We ran r²SCAN+rVV10 on the thallium scandium sulfide TlScS<sub>2</sub> in R-3m and found that its density is 5.69 g/cm³, its energy above competing phases is -27 meV/atom and its cohesive energy is 4.78 eV/atom.
We ran r2SCAN on the manganese chromium oxide MnCr<sub>2</sub>O<sub>6</sub> in P4<sub>2</sub>/mnm and found that its density is 5.03 g/cm³, its energy above competing phases is 17 meV/atom, its cohesive energy is 5.12 eV/atom and its states at Fermi level is 0.13 per eV per atom.